DFT results

Cd$_3$Ga$_2$Si$_2$P$_4$S$_4$ in P-4 by Meep, on r2SCAN with the gap of HSE06 → metalens zone efficiency at 633 nm 76 %
Hg$_3$ZnAu$_8$O$_{16}$ in P-4m2 by Meep, on r2SCAN+rVV10 with the gap of HSE06 → metalens zone efficiency at 633 nm 59 %
Zn$_3$Be$_2$Te$_5$ in C2 by Meep, on r2SCAN with the gap of HSE06 → metalens zone efficiency at 633 nm 80 %
TlBiTiSnO$_6$ in R3m by Meep, on r2SCAN with the gap of HSE06 → metalens zone efficiency at 633 nm 52 %
La9Bi7O16Se8 in Amm2 by Meep, on r2SCAN with the gap of HSE06 → metalens zone efficiency at 633 nm 69 %